Computed values

| Compound | System | Theory | Remark | Result |
|---|---|---|---|---|
| a-InGaZnO4 (cooling rate 270 K/ps) | O atom (of a hydroxyl; neighbours Ga at 1.85 Å (which has 4 O), Ga at 1.99 Å (5 O); H at 0.982 Å; 0.98 Å from the defect) at interstitial H (charge +1; as a hydroxyl; nearest metals Ga at 2.3 Å, Zn at 2.5 Å, Zn at 2.6 Å, Ga at 2.6 Å and Zn at 2.8 Å), broadening = 1 eV, energy calibrated to expt. ZnO peak | r2SCAN with half a core hole | not checked against measurements; a learned potential made the glass; includes a lasting rearrangement of the glass | peak cross-section of the O K-edge absorption (1st of 4 peaks) 1.05 Mb; peak cross-section of the O K-edge absorption (2nd of 4 peaks) 1.20 Mb; peak cross-section of the O K-edge absorption (3rd of 4 peaks) 0.73 Mb; peak cross-section of the O K-edge absorption (4th of 4 peaks) 0.73 Mb |
| amorphous indium gallium oxide with an atomic In:Ga ratio of 1:5 | O atom (neighbours Ga at 1.87 Å (which has 4 O), Ga at 1.90 Å (4 O), Ga at 2.03 Å (4 O); 2.38 Å from the defect) at an O vacancy (charge 0; the missing O was bonded to 1 In and 2 Ga; nearest metals Ga at 1.4 Å, In at 1.7 Å, Ga at 2.6 Å, Ga at 3.5 Å and Ga at 3.5 Å), broadening = 1 eV, energy calibrated to expt. ZnO peak | LAK with a full core hole on r2SCAN geometries | not checked against measurements; a learned potential made the glass; includes a lasting rearrangement of the glass | peak cross-section of the O K-edge absorption (1st of 4 peaks) 0.90 Mb; peak cross-section of the O K-edge absorption (2nd of 4 peaks) 0.90 Mb; peak cross-section of the O K-edge absorption (3rd of 4 peaks) 0.84 Mb; peak cross-section of the O K-edge absorption (4th of 4 peaks) 0.38 Mb |
| amorphous In-Ga-Zn oxide (In:Ga:Zn = 3:2:1) | O atom (neighbours Ga at 1.84 Å (which has 4 O), Zn at 1.91 Å (4 O), Zn at 1.92 Å (5 O)), defect-free, quenched sample 4, 1 eV broadening, energy scale calibrated to ZnO's measured peak | r2SCAN with a full core hole | not checked against measurements; a learned potential made the glass | peak cross-section of the O K-edge absorption (1st of 3 peaks) 1.07 Mb; peak cross-section of the O K-edge absorption (2nd of 3 peaks) 0.91 Mb; peak cross-section of the O K-edge absorption (3rd of 3 peaks) 0.50 Mb |